LiIn5Te8 [P-42m] | r2SCAN+rVV10 (remark: without LO-TO splitting) | highest zone-center phonon: 338 cm-1
AgLiBr2 [#31] | DFT (r2SCAN) (remark: without LO-TO splitting) | highest zone-center phonon: 319 cm-1
Y4O5Cl2 [#166] | r2SCAN+D4 (remark: without LO-TO splitting) | highest zone-center phonon: 572 cm-1
Rb3Ca2Cl7 [I4/mmm] | r2SCAN+rVV10 (remark: without LO-TO splitting) | highest zone-center phonon: 307 cm-1